Q: What does r2SCAN+rVV10 give for In2TeSe (space group P-6m2)?
A: The calculated band gap is 0.4 eV.

Q: What does r²SCAN give for O1 Sb18 Si6 Ti30 (space group P$\bar{6}$2m) (no spin)?
A: The density is 6.56 g/cm³, the cohesive energy is 4.60 eV/atom and the states at Fermi level is 0.635 per eV per atom.

Q: What does r²SCAN give for ordered Hf$_{0.2}$Ti$_{0.8}$O$_2$ (space group P$\bar{4}$2$_1$m)?
A: The formation energy is -3.4 eV per atom.

Task: estimate the HSE result for vanadium(II) phosphate (space group Cmce) (remark: the magnetic order is undecided).
Answer: magnetic moment 0.0 μB per atom

Q: What does RPBE give for the (10$\bar{1}$3) B1 N1 Ti2 surface (space group P$\bar{3}$m1)?
A: The adsorption energy of H by RPBE is -0.75 eV.

Q: What does the study of doping limits (r2SCAN, against HSE06's band edges) give for Li2 Mg1 Se4 Si2 Te2 (space group P1)?
A: The p-type doping limit above the valence-band top is 1.16 eV, the n-type doping limit below the conduction-band bottom is 1.14 eV and the lower doping limit is 1.14 eV.

Q: What does r²SCAN give for Cu1 La2 Li1 O2 Te2 (space group P$\bar{4}$m2)?
A: The magnetic moment is 0.0 μB per atom.

Q: What does r²SCAN give for Al4 Ni3 O9 (space group P$\bar{1}$)?
A: The shear modulus is 111 GPa and the Young's modulus is 281 GPa.

Task: estimate the r2SCAN+rVV10 result for Hg7 Te1 (space group P$\bar{4}$m2).
Answer: volume 27 Å³ per atom

Q: What does r2SCAN+rVV10 give for Cu1 N12 Na11 O12 Si12 (space group P1)?
A: The volume is 11 Å³ per atom.

Q: What does r2SCAN+U give for Co3 Cu1 Li4 Na1 O12 Si3 (space group Pc)?
A: The formation energy is -2.3 eV per atom.

Q: What does r2SCAN+rVV10 give for Ir6 K1 Na1 Si6 Sr2 (space group P4mm)?
A: The magnetic moment is 0.0 μB per atom.

Task: estimate the r²SCAN result for the (100) surface of La4Ac2CuW2O13Cl5 (space group P-1).
Answer: adsorption energy of whole H2 in r2SCAN -0.34 eV

Q: What does r²SCAN give for Cu3 O19 Ta7 (space group P6$_3$/m)?
A: The volume is 12 Å³ per atom.

Task: estimate the RPBE result for the (001) As3 Cu8 Se1 surface (space group Pmma) (slab: large).
Answer: adsorption energy of H by RPBE 0.10 eV, adsorption energy of CO by RPBE -0.41 eV and adsorption energy of H less that of CO by RPBE 0.51 eV

Q: What does r²SCAN give for Br4 Cs1 H4 P1 Zn1 (space group Pnma)?
A: The magnetic moment is 0.0 μB per atom.